Simulation summary

formula & symmetry & system & method & volume per atom [Å³/atom] \\
\hline
Pt$_3$SnTiSe$_{10}$ & P3m1, #156 & at 1.5 GPa & DFT (LDA) & 20.3 \\